Within r2SCAN on HSE06 geometries, substitutional scandium on the hafnium site complexed with substitutional fluorine on the oxygen site in HfO2 (Pca21, No. 29) (charge +1, spin 1/2, on the O site with 3 Hf at a mean 2.10 Å, about C1 symmetry, nucleus: Hf with 7 O at 2.03 to 2.24 Å, 2.24 Å from the atom with the most spin) (remark: a lower, rearranged state exists; the electron may be partly the host's own) is found to have a spin density integrated over the atom's Voronoi cell of -0.012 electrons.